Calculations on YRe4Si2 (space group P42/mnm) with DFT (r2SCAN) yield an electric field gradient Vzz at Si of 2.26 ×10²¹ V/m² and a Si quadrupolar asymmetry parameter ηQ of 0.57.